compound & space group & theory & remark & conduction-band effective mass [m0] \\
\hline
AlNaP$_{2}$Se$_{6}$ & C2 & LDA & - & 0.26 \\
TiZr$_{2}$S$_{3}$Se$_{3}$ & R3 & MS-B86bl & - & 0.64 \\
AuAsO$_{4}$ & I$\bar{4}$ & optB88-vdW & - & 2.25 \\
ordered ZnSi$_{0.5}$Ge$_{0.5}$N$_{2}$ & Pc & r2SCAN & - & 0.27 \\
Mg$_{4}$KSb$_{3}$ & R$\bar{3}$m & LAK & - & 0.32 \\
CdPbSe$_{2}$ & P3m1 & rVV10 & - & 0.12 \\
ordered Cs$_{0.75}$Rb$_{0.25}$HSe & P1 & PBEsol & - & 0.34 \\
Zn$_{5}$CdTe$_{6}$ & R3m & HSE06 & - & 0.12 \\
ZnTiF$_{6}$ (zinc fluorotitanate) & Fm$\bar{3}$m & LDA & doubtful & 6.16 \\
Na$_2$YScSe$_2$S$_2$ & P2/m, No. 10 & r2SCAN+D3(BJ) & doubtful & 0.65 \\
Be4ZnCdSe6 & P1 & PBEsol & - & 0.38 \\
Cs2SnI3Br & I4mm & HSE06 & - & 0.18 \\
CuAgSr$_{2}$As$_{2}$ & P$\bar{6}$m2 & HSE06 & - & 0.06 \\
Al$_{2}$Ga$_{2}$N$_{3}$P & Cmm2 & MS-PBEl & doubtful: the gap is so narrow that the bands may be inverted & 0.25 \\
ordered CdSnS$_{1.5}$Se$_{0.5}$ & R3m & HSE06 & - & 0.19 \\
ordered Ba$_{0.5}$Sr$_{0.5}$SnSe$_{2}$ & P2/m & OFR2 & - & 0.24 \\
InAlHgSe$_{4}$ & I$\bar{4}$ & LDA & - & 0.10 \\
Sr2CaTe3 & P-3m1 & LDA & - & 0.33 \\
AgNaTe & F$\bar{4}$3m & mTASK & - & 0.17 \\
Sc$_{2}$LiO$_{3}$H & Immm & r2SCAN & - & 0.79 \\
ordered Ba$_{0.2}$Ca$_{0.8}$O & C2/m & PBEsol & doubtful & 0.54 \\
K2Cs2SSe & P4mm & vdW-DF-cx & - & 0.35 \\
YSbO$_{4}$ & Cmmm & vdW-DF-cx & - & 0.31 \\
Al$_{3}$BN$_{2}$P$_{2}$ & P$\bar{4}$m2 & MS2 & doubtful & 0.37 \\